First-principles data

Q: What does BEEF-vdW give for the (100) facet of Mg3MnO4 (I4/mmm) (slab thickness = 4.3 Å) (remark: not the ground state)?
A: The maximum atom-resolved spin moment is 4.428 Bohr magnetons.

Task: estimate the EV93 result for Li2CoSnS4 (Pc).
Answer: maximum atom-resolved spin moment 2.387 Bohr magnetons

Q: What does rVV10 give for a two-dimensional crystal of chromium sulfide chloride (CrSCl) (P3m1) (thickness 1 layer)?
A: The maximum atom-resolved spin moment is 2.938 Bohr magnetons, the E_MAE (easy axis > 0) is 0.020 meV per atom, the MAE per unit area of the film (positive for easy axis) is 0.094 mJ/m² and the orbital contribution to the magnetic moment of the most magnetic element is -0.018 Bohr magnetons.

Q: What does DFT-PBEsol give for neutral oxygen at an interstitial site in NaFeAlH6 (P312) (cell size N_atoms = 72) (remark: doubtful: the cell's symmetry or starting geometry may have kept it from a lower structure)?
A: The maximum atom-resolved spin moment is 0.263 Bohr magnetons.